Compound; Symmetry; Method; Remark; Result
tetragonal K2Ca2SbBi; P4mm; DFT-HSE06; doubtful; harmonic average of the effective mass of holes over crystal directions 1.885 m0
orthorhombic ZnThN2; Pmmn; DFT-PBEsol; -; atomic volume 15.1 Å³ per atom